Simulation summary

crystal; case; method; remark; ¹⁷O quadrupole coupling constant (C_Q) [MHz]; quadrupolar asymmetry parameter η_Q
amorphous In-Ga-Zn oxide (In:Ga:Zn = 4:1:1); "O atom (bonded to 3 In and 1 Ga; 3.18 Å from the defect) at interstitial H (charge -1; as H on metal; nearest metals Zn at 1.6 Å, In at 2.4 Å, Ga at 2.9 Å, In at 3.0 Å and In at 3.0 Å)"; r2SCAN meta-GGA; "such values missed their lab check; a learned potential made the glass; usually not the lowest form at this charge"; 2.40; 0.22
amorphous Ga2O3; "O atom (bonded to 3 Ga; 2.60 Å from the defect) at an O vacancy with one H 2.1 Å away (charge -1; as H on metal; the missing O was bonded to 3 Ga; the metals nearest to the vacant site are Ga at 1.4 Å, Ga at 1.6 Å, Ga at 2.2 Å, Ga at 3.2 Å and Ga at 3.6 Å)"; r2SCAN meta-GGA; "such values missed their lab check; a learned potential made the glass; metals trap two of the electrons"; 6.52; 0.34